| Crystal | Space group | Case | Method | Mean outward shift of the defect site's first shell of neighbours [Å] | Largest shift of a host atom [Å] |
|---|---|---|---|---|---|
| HfZrW4 | F-43m | neutral W-on-Hf antisite, 24-atom cell | DFT (PBE) | -0.012 | 0.015 |